Simulation summary

* InCl₃ in C2/m, #12: optB88-vdW calculated band gap 3.0 eV